formula & symmetry & system & method & remark & result \\
\hline
zinc-blende InP & F-43m & P on In's site next to P on In's site, charge +2, atom: P with 4 P at 2.23 to 2.26 Å, part of the defect & r²SCAN & - & QTAIM atomic charge of P in the ground state 0.04 e; Bader charge difference Δq of P (defective minus pristine crystal) 0.86 e \\
zinc blende GaP & - & complex of silicon replacing gallium and a vacancy on the phosphorus sublattice (Si_Ga–V_P), q = 0 & r²SCAN & the vacancy's electrons may be shared out unevenly & P Bader charge (mean of 4 atoms, 4.0 Å from defect centre) -0.79 e; Bader effective charge of an individual P atom at a distance of 4.8 Å from the defect center -0.79 e; Bader effective charge of an individual Ga atom at a distance of 4.9 Å from the defect center 0.79 e; Bader effective charge of an individual Ga atom at a distance of 5.6 Å from the defect center 0.79 e \\
OsAl & Pm-3m & phosphorus interstitial (P_i), energetically preferred site, P with 2 Al and 4 Os neighbors & r²SCAN & - & P Bader charge -0.78 e; Bader atomic volume of phosphorus 12.9 Å^3 \\
α-quartz GeO2 & P3121 & complex of nitrogen replacing oxygen and phosphorus replacing germanium (N_O–P_Ge), charge 0, atom: P with 1 N at 1.54 Å and 3 O at 1.58 to 1.59 Å, part of the defect & r²SCAN & - & QTAIM atomic charge of P in the ground state 3.70 e \\
2H-MoS2 & P63/mmc & F on S's site next to P on S's site, 2H polytype, at the measured lattice, charge 0, atom: P with 3 Mo at 2.41 to 2.44 Å and 1 S at 3.12 Å, part of the defect & r²SCAN & - & QTAIM atomic charge of P in the ground state -0.41 e \\